Computed values

When the Ge–C complex (Ge_Al–C_N) in 2H-aluminum nitride (charge -1, spin 1/2, about Cs symmetry, nucleus: Al with 4 N at 1.88 to 1.90 Å, 5.23 Å from the atom with the most spin, mean of 2 alike) is calculated with r²SCAN on HSE06 geometries (remark: this charge is never the stable one), the ²⁷Al CQ is 1.90 MHz and the net spin within the atom's Voronoi cell is 0.003 electrons.